First-principles data

* FeWS3Se in P3m1, at 0.5 GPa: DFT (LDA) total magnetic moment per atom 0.3 μB/atom
* Mn2Fe4CdGe in R-3m: DFT-PBE total magnetic moment per atom 1.4 μB/atom